Formula	Symmetry	Case	Method	Remark	Result
β-Al₃Dy	R-3m, rhombohedral	H at an interstitial site	r2SCAN	4f moments left out	binding energy of one added H atom -0.41 eV; volume that one added H atom takes up 3.5 Å³; change of the cell's net moment with one H atom added 0.00 μB
orthorhombic As₃CsNiRu₂	Immm, orthorhombic	-	r2SCAN+rVV10	-	volume 24.4 Å³/atom